First-principles data

r2SCAN meta-GGA gives β-SiC (remark: doubtful: it includes the strain energy of another functional's geometry) a formation enthalpy of -0.35 eV per atom. In experiments on SiC (F-43m), the formation enthalpy is -65.3 kJ/mol (β, cubic, 298 K).

DFT (PBEsol) predicts that PtPdSi2 (space group Pm) has a formation enthalpy of -0.69 eV per atom.

SCAN gives RuTaO4 (space group Cmmm, orthorhombic) (remark: doubtful: it includes the strain energy of another functional's geometry) a formation enthalpy of -2.15 eV per atom.

PBE+D3(BJ) gives GaAl11 (space group Amm2, orthorhombic) (remark: doubtful: it includes the strain energy of another functional's geometry) a formation enthalpy of 0.01 eV per atom.

AM05 predicts that Pb2BiTaO6 (space group P4/mmm, tetragonal) (remark: doubtful: it includes the strain energy of another functional's geometry) has a formation enthalpy of -1.45 eV per atom.

MACE-MPA-0 (machine-learned potential) predicts that Sn3C (space group R3m, rhombohedral) has a formation enthalpy of 0.54 eV per atom.

DFT (PBEsol) predicts that Ti3InN4 (space group Pm-3m) (remark: doubtful: it includes the strain energy of another functional's geometry) has a formation enthalpy of -1.37 eV per atom.

PET-OMAD-S (machine-learned potential) gives SrPbSe2 (space group R-3m) a formation enthalpy of -1.28 eV per atom.

SevenNet-0 (machine-learned potential) gives Hf3TiO8 (space group Cmmm) a formation enthalpy of -3.34 eV per atom.

AM05 predicts that Pt3NiSi4 (space group Pm, monoclinic) (remark: doubtful: it includes the strain energy of another functional's geometry) has a formation enthalpy of -0.70 eV per atom.

DFT (PBE) gives ZrSiO4 (space group F-43m, cubic) a formation enthalpy of -3.04 eV per atom. Experiment gives ZrSiO4 (phase not stated) a formation enthalpy of -2033.4 kJ/mol (298 K).

DFT (PBE) predicts that Pb5P (space group R32) has a formation enthalpy of 0.18 eV per atom.

DFT (PBEsol) predicts that SnCdZn2O4 (space group Pm, monoclinic) has a formation enthalpy of -1.24 eV per atom.

PBE+D3(BJ) predicts that CdIn2SiO6 (space group P-6m2, hexagonal) has a formation enthalpy of -1.56 eV per atom.

PBE+D3(BJ) gives In2Ga2S3Se (space group P3m1, trigonal) a formation enthalpy of -0.58 eV per atom.

PET-OMat-S (machine-learned potential) predicts that TaSSe (space group P-6m2, hexagonal) (remark: doubtful: it includes the strain energy of another functional's geometry) has a formation enthalpy of -0.91 eV per atom.

PET-OMat-S (machine-learned potential) gives NaScNi4Si2 (space group P-6m2, hexagonal) a formation enthalpy of -0.43 eV per atom.

DFT (PBE) gives HfVCr4 (space group P-3m1, trigonal) a formation enthalpy of 0.00 eV per atom.

r²SCAN+rVV10 predicts that KInClBr (space group Amm2, orthorhombic) (remark: doubtful: it includes the strain energy of another functional's geometry) has a formation enthalpy of -1.53 eV per atom.

DFT (PBE) predicts that PbSiSb2 (space group P3m1) (remark: doubtful: it includes the strain energy of another functional's geometry) has a formation enthalpy of 0.33 eV per atom.

PET-OMat-S (machine-learned potential) predicts that In2AlN3 (space group C2/m, monoclinic) has a formation enthalpy of -0.07 eV per atom.

DFT (PBE) gives AuAsS (space group Pnma, orthorhombic) a formation enthalpy of 0.03 eV per atom.

DFT-LDA predicts that Na2PO8F (space group P3, trigonal) (remark: doubtful: it includes the strain energy of another functional's geometry) has a formation enthalpy of -0.86 eV per atom.

DFT-LDA predicts that Rb2CsScF6 (space group I4/m) (remark: doubtful: it includes the strain energy of another functional's geometry) has a formation enthalpy of -3.45 eV per atom.

rSCAN predicts that Pb3Hf2SnO9 (space group Pm) has a formation enthalpy of -2.46 eV per atom.

TPSS predicts that Mg5Cd3S8 (space group P222) (remark: doubtful: it includes the strain energy of another functional's geometry) has a formation enthalpy of -1.16 eV per atom.

revTPSS gives W2TiMoO8 (space group Cm, monoclinic) (remark: doubtful: it includes the strain energy of another functional's geometry) a formation enthalpy of -2.01 eV per atom.

r2SCAN meta-GGA gives InGa3S4 (space group P3m1, trigonal) (remark: doubtful: it includes the strain energy of another functional's geometry) a formation enthalpy of -0.73 eV per atom.

AM05 predicts that TiNiCuCd (space group P4mm, tetragonal) (remark: doubtful: it includes the strain energy of another functional's geometry) has a formation enthalpy of -0.16 eV per atom.

DFT (PBEsol) predicts that Bi2TiAlO6 (space group P4/mmm) has a formation enthalpy of -2.11 eV per atom.

DFT (PBEsol) gives TaN (space group P6_3mc, hexagonal) a formation enthalpy of -0.87 eV per atom. Measurements on TaN (phase not stated) find a formation enthalpy of -252.4 kJ/mol (298 K).

DFT (PBE) gives Sn2Ge5C (space group P3m1) (remark: doubtful: it includes the strain energy of another functional's geometry) a formation enthalpy of 0.48 eV per atom.